Calculated properties

## Cs₂NaAuCl₆ (cesium sodium gold chloride) (space group I4/mmm, No. 139), +2.4% biaxial strain in the (110) plane, other dimensions held
PBEsol results
direction-averaged hole mass mh (harmonic mean): 2.502 m_e

## orthorhombic tridymite (SiO₂) (space group C222₁, No. 20)
PBE results
remark: doubtful
direction-averaged hole mass mh (harmonic mean): 2.341 m_e

## arsenopyrite FeAsS, +2% biaxial strain in the (100) plane
PBEsol results
remark: doubtful
direction-averaged hole mass mh (harmonic mean): 1.773 m_e
elastic strain energy: 13.94 meV/atom

## GeSiO₄ (space group P2₁, No. 4)
PBEsol results
remark: doubtful
direction-averaged hole mass mh (harmonic mean): 3.413 m_e

## Be₃MgO₄ (beryllium magnesium oxide) (space group I4̄2m, No. 121)
PBEsol results
remark: doubtful
direction-averaged hole mass mh (harmonic mean): 1.052 m_e

## Ga₃AlN₄ (gallium aluminum nitride) (space group Amm2, No. 38), +2% uniaxial strain along [010], other dimensions held
r2SCAN results
direction-averaged hole mass mh (harmonic mean): 0.474 m_e
elastic strain energy: 5.161 meV/atom
uniaxial stress σ (positive in tension): 7.418 GPa

## Na2TaNbO6 (space group R3)
r2SCAN results
remark: doubtful
direction-averaged hole mass mh (harmonic mean): 4.366 m_e

## W₄Se₇Te (space group P3m1, No. 156), -3% biaxial strain in the (0001) plane
GFN1-xTB (tight binding) results
direction-averaged hole mass mh (harmonic mean): 0.585 m_e
elastic strain energy: 22.95 meV/atom
average in-plane normal stress (+ tensile, − compressive): -6.933 GPa

## 8H-SiC, -1.5% uniaxial strain along [11-20]
PBE results
direction-averaged hole mass mh (harmonic mean): 0.661 m_e
elastic strain energy: 3.470 meV/atom
uniaxial stress σ (positive in tension): -7.113 GPa
observed: unstrained SiC (phase not stated): hole mass 1 m_e

## BN (space group P6₃/mmc, No. 194), -1% biaxial strain in the (0001) plane
vdW-DF-C09 results
remark: doubtful
direction-averaged hole mass mh (harmonic mean): 1.091 m_e

## Cd2Zn3Se4Te (space group Imm2), +3% biaxial strain in the (001) plane, other dimensions held
revPBE results
remark: doubtful
direction-averaged hole mass mh (harmonic mean): 0.174 m_e

## Sn₄S₇Se (space group P3m1, No. 156)
LDA results
direction-averaged hole mass mh (harmonic mean): 0.564 m_e

## Zr₄S₅Se₃ (space group P3m1, No. 156)
r2SCAN results
direction-averaged hole mass mh (harmonic mean): 0.279 m_e

## rock-salt RbH (space group Fm-3m), -0.75% biaxial strain in the (001) plane
PBEsol results
direction-averaged hole mass mh (harmonic mean): 0.800 m_e
elastic strain energy: 0.509 meV/atom
average in-plane normal stress (+ tensile, − compressive): -0.245 GPa

## NaLi₂Bi₃S₆ (sodium lithium bismuth sulfide) (space group C2/m, No. 12), +3% biaxial strain in the (010) plane, other dimensions held
PBE results
remark: doubtful
direction-averaged hole mass mh (harmonic mean): 0.681 m_e

## Ge₉Si (space group R3m, No. 160)
PW91 results
direction-averaged hole mass mh (harmonic mean): 0.063 m_e

## HfGeO4 (space group I-4m2)
MS2 results
direction-averaged hole mass mh (harmonic mean): 3.485 m_e

## Bi2ScAlO6 (space group P4/mmm), at 8 GPa
r2SCAN results
remark: doubtful
direction-averaged hole mass mh (harmonic mean): 1.395 m_e

## SnGeS₂ (space group Cm, No. 8)
revPBE results
direction-averaged hole mass mh (harmonic mean): 0.176 m_e
Hill shear modulus: 18.36 GPa
Young's modulus E in the Hill approximation: 45.52 GPa
Poisson's ratio from the Hill-averaged bulk and shear moduli: 0.239
polycrystalline longitudinal sound velocity: 3.515 km s⁻¹

## WMoS₄ (tungsten molybdenum sulfide) (space group Pmma, No. 51)
rev-vdW-DF2 results
direction-averaged hole mass mh (harmonic mean): 0.749 m_e

## SrPbTiSnO6 (space group Pmm2), +3% biaxial strain in the (001) plane
LDA results
direction-averaged hole mass mh (harmonic mean): 0.773 m_e
average in-plane normal stress (+ tensile, − compressive): 8.802 GPa

## MgS (space group Fm-3m), on the lattice of MgSe
AM05 results
remark: doubtful
direction-averaged hole mass mh (harmonic mean): 0.464 m_e

## MgZn₅O₆ (magnesium zinc oxide) (space group P3m1, No. 156)
PBEsol results
direction-averaged hole mass mh (harmonic mean): 0.577 m_e

## ZrSi₂O₆ (space group C222, No. 21), at 6 GPa
r2SCAN results
remark: doubtful
direction-averaged hole mass mh (harmonic mean): 1.704 m_e

## ScBiAl2O6 (space group R3)
PBEsol results
direction-averaged hole mass mh (harmonic mean): 1.496 m_e

## matlockite-type BaFI, +1.6% uniaxial strain along [100]
PBEsol results
direction-averaged hole mass mh (harmonic mean): 0.877 m_e
elastic strain energy: 0.783 meV/atom
uniaxial stress σ (positive in tension): 0.609 GPa

## WMoTe₄ (tungsten molybdenum telluride) (space group P6̄m2, No. 187)
TASK results
direction-averaged hole mass mh (harmonic mean): 0.536 m_e

## BaBeS₄ (barium beryllium sulfide) (space group P2₁/c, No. 14)
PBE results
remark: doubtful
direction-averaged hole mass mh (harmonic mean): 0.433 m_e

## Mg₃Zn₅S₄Se₄ (space group Pm, No. 6), -1.5% uniaxial strain along [010]
PBEsol results
direction-averaged hole mass mh (harmonic mean): 0.396 m_e
elastic strain energy: 1.132 meV/atom
uniaxial stress σ (positive in tension): -1.064 GPa

## Al₂PAs (space group Cm, No. 8)
r2SCAN results
direction-averaged hole mass mh (harmonic mean): 0.313 m_e

## alpha-Sr3P2O8 (space group R-3m)
r2SCAN results
direction-averaged hole mass mh (harmonic mean): 2.090 m_e

## K₃P (potassium phosphide) (space group P6₃/mmc, No. 194)
PBE results
remark: doubtful: the gap is so narrow that the bands may be inverted
direction-averaged hole mass mh (harmonic mean): 1.628 m_e